{"formula": "SiO2", "sg": "P6222", "case": "pressurized to 9 GPa", "xc": "GGA-PBE", "remark": "doubtful: it includes the strain energy of another functional's geometry", "enthalpy relative to the P3121 structure [meV/atom]": 81.70}
{"formula": "AlSbO4", "sg": "C2221", "case": "pressurized to 1.5 GPa", "xc": "PET-OMat-S (machine-learned potential)", "enthalpy relative to the P3121 structure [meV/atom]": 20.99}